Simulation summary

We ran r2SCAN+rVV10 on wz-ZnO with a cation-site Sr concentration of 4.17% (stress-free, one quasi-random Zn46Sr2O48 cell) (remark: not checked against measurements) and found that its squared thickness-mode coupling factor k_t² is 9.5 %.